* low-density amorphous InGaZnO$_4$ (5.53 g/cm³), O atom (bonded to 1 In, 1 Ga and 2 Zn at 1.91 to 2.15 Å), quenched structure 5, no defects: r2SCAN meta-GGA (remark: such values missed their lab check; a learned potential made the glass) NQCC C_Q for ¹⁷O 2.06 MHz, quadrupole asymmetry parameter η 0.71